Simulation summary

We ran r2SCAN meta-GGA on a Ga atom (bonded to 4 O; 3.38 Å from the defect) at an O vacancy holding one H (charge +1; as H on metal; the missing O was bonded to 1 In, 1 Ga and 1 Zn; nearest metals Ga at 1.9 Å, Zn at 1.9 Å, In at 2.2 Å, Ga at 3.5 Å and Ga at 3.5 Å) in non-crystalline InGaZnO4 formed by cooling at 3 kelvin per picosecond (remark: such values missed their lab check; a learned potential made the glass) and found that its quadrupole coupling C_Q of ⁷¹Ga is 18.4 MHz and its field-gradient asymmetry η is 0.47.
We ran HSE06 on r2SCAN geometries on a Ga atom (bonded to 4 O at 1.82 to 1.90 Å) (the 2nd highest in coupling of 3 such) in amorphous ternary oxide containing indium and gallium in a mole ratio of 1 to 5 (defect-free, quenched sample 8) (remark: such values missed their lab check; a learned potential made the glass) and found that its quadrupole coupling C_Q of ⁷¹Ga is 20.9 MHz.
When a Ga atom (bonded to 4 O at 1.81 to 1.87 Å) (the 3rd highest in coupling of 3 such) in amorphous ternary oxide containing gallium and zinc in a mole ratio of 2 to 1 (defect-free, quenched sample 5) is calculated with r2SCAN meta-GGA (remark: such values missed their lab check; a learned potential made the glass), the quadrupole coupling C_Q of ⁷¹Ga is -13.6 MHz and the field-gradient asymmetry η is 0.88.
We ran HSE06 on r2SCAN geometries on a Ga atom (bonded to 4 O; 3.37 Å from the defect) at an O vacancy holding one H (charge +1; as H on metal; the missing O was bonded to 2 Ga and 1 Zn; nearest metals Ga at 1.8 Å, Ga at 2.2 Å, Zn at 2.4 Å, Ga at 2.9 Å and Ga at 3.1 Å) in amorphous ternary oxide containing gallium and zinc in a mole ratio of 5 to 1 (remark: such values missed their lab check; a learned potential made the glass) and found that its quadrupole coupling C_Q of ⁷¹Ga is -24.2 MHz.
We ran HSE06 on r2SCAN geometries on a Ga atom (bonded to 5 O; 3.67 Å from the defect) at an O vacancy holding one H (charge -1; as H on metal; the missing O was bonded to 1 In and 2 Ga; nearest metals Ga at 1.7 Å, Ga at 1.9 Å, In at 2.2 Å, In at 3.2 Å and Ga at 3.5 Å) in amorphous In-Ga oxide (In:Ga = 1:2) (remark: such values missed their lab check; a learned potential made the glass; the structure isn't a minimum in HSE06; metals trap two of the electrons, and in HSE06 such forms are almost never as stable as charge +1) and found that its quadrupole coupling C_Q of ⁷¹Ga is -25.0 MHz.
We ran r2SCAN meta-GGA on a Ga atom (bonded to 4 O at 1.80 to 2.02 Å) in amorphous InGaZnO_x (In/Ga/Zn molar ratio 2/3/1) (defect-free, quenched sample 6) (remark: such values missed their lab check; a learned potential made the glass) and found that its quadrupole coupling C_Q of ⁷¹Ga is 34.7 MHz and its field-gradient asymmetry η is 0.42.
We ran LAK on r2SCAN geometries on a Ga atom (bonded to 4 O; 2.59 Å from the defect) at interstitial H (charge +1; as a hydroxyl; nearest metals Zn at 2.4 Å, Zn at 2.4 Å, Zn at 2.5 Å, Ga at 2.6 Å and Zn at 2.6 Å) in amorphous InGaZnO_x (In/Ga/Zn molar ratio 1/3/6) (remark: such values missed their lab check; a learned potential made the glass; the sign means little, as η is near 1) and found that its quadrupole coupling C_Q of ⁷¹Ga is 10.7 MHz.
When a Ga atom (neighbours O at 1.80, 1.84, 1.86 and 1.94 Å; nearest metal In at 3.11 Å; 3.66 Å from the defect) at an O vacancy (charge +2; the missing O was bonded to 4 In; nearest metals In at 1.8 Å, In at 2.3 Å, In at 2.5 Å, In at 2.8 Å and Ga at 3.5 Å) in amorphous ternary oxide containing indium and gallium in a mole ratio of 2 to 1 is calculated with HSE06 on r2SCAN geometries (remark: such values missed their lab check; a learned potential made the glass; includes a lasting rearrangement of the glass), the quadrupole coupling C_Q of ⁷¹Ga is -21.0 MHz and the field-gradient asymmetry η is 0.82.
We ran HSE06 on r2SCAN geometries on a Ga atom (bonded to 4 O; 3.08 Å from the defect) at interstitial H (charge -1; as H on metal; nearest metals Zn at 1.7 Å, Zn at 1.7 Å, Ga at 2.6 Å, Ga at 3.1 Å and In at 3.3 Å) in amorphous In-Ga-Zn oxide (In:Ga:Zn = 1:4:1) (remark: such values missed their lab check; a learned potential made the glass; usually not the lowest form at this charge) and found that its quadrupole coupling C_Q of ⁷¹Ga is 18.3 MHz.
We ran r2SCAN meta-GGA on a Ga atom (bonded to 4 O at 1.79 to 1.91 Å) in amorphous Ga2O3 (defect-free, quenched sample 8) (remark: such values missed their lab check; a learned potential made the glass) and found that its quadrupole coupling C_Q of ⁷¹Ga is 20.1 MHz and its field-gradient asymmetry η is 0.62.
When a Ga atom (bonded to 4 O; to 5 O without the defect; 2.29 Å from the defect) at an O vacancy with one H 3.8 Å away (charge -1; as H on metal; the missing O was bonded to 2 Ga and 1 Zn; the metals nearest to the vacant site are Zn at 1.7 Å, Ga at 1.8 Å, Zn at 2.1 Å, Zn at 2.4 Å and Zn at 2.8 Å) in amorphous ternary oxide containing gallium and zinc in a mole ratio of 1 to 2 is calculated with LAK on r2SCAN geometries (remark: such values missed their lab check; a learned potential made the glass; metals trap two of the electrons, and in HSE06 such forms are almost never as stable as charge +1), the quadrupole coupling C_Q of ⁷¹Ga is 10.1 MHz.
When a Ga atom (bonded to 4 O; 3.15 Å from the defect) at interstitial H (charge -1; as H on metal; nearest metals Ga at 1.5 Å, Zn at 2.1 Å, Ga at 2.7 Å, Zn at 2.9 Å and Ga at 3.1 Å) in amorphous Ga-Zn oxide (Ga:Zn = 1:1) is calculated with HSE06 on r2SCAN geometries (remark: such values missed their lab check; a learned potential made the glass; usually not the lowest form at this charge), the quadrupole coupling C_Q of ⁷¹Ga is -11.3 MHz.
When a Ga atom (bonded to 4 O at 1.83 to 1.88 Å) (the lower in coupling of 2 such) in amorphous ternary oxide containing indium and gallium in a mole ratio of 1 to 1 (defect-free, quenched sample 6) is calculated with r2SCAN meta-GGA (remark: such values missed their lab check; a learned potential made the glass), the quadrupole coupling C_Q of ⁷¹Ga is 22.0 MHz and the field-gradient asymmetry η is 0.40.
When a Ga atom (bonded to 4 O; 3.97 Å from the defect) at an O vacancy (charge 0; the missing O was bonded to 1 Ga and 3 Zn; nearest metals Ga at 1.4 Å, Zn at 1.7 Å, Zn at 1.7 Å, Zn at 2.3 Å and Zn at 3.3 Å) in amorphous InGaZnO_x (In/Ga/Zn molar ratio 1/1/2) is calculated with HSE06 on r2SCAN geometries (remark: such values missed their lab check; a learned potential made the glass; the sign means little, as η is near 1), the quadrupole coupling C_Q of ⁷¹Ga is 13.5 MHz.
We ran LAK on r2SCAN geometries on a Ga atom (bonded to 4 O; to 5 O without the defect; 2.84 Å from the defect) at interstitial H (charge +1; as a hydroxyl; nearest metals Ga at 2.3 Å, Ga at 2.6 Å, In at 2.7 Å, Ga at 2.8 Å and In at 3.0 Å) in amorphous InGaZnO_x (In/Ga/Zn molar ratio 1/2/1) (remark: such values missed their lab check; a learned potential made the glass) and found that its quadrupole coupling C_Q of ⁷¹Ga is 14.6 MHz.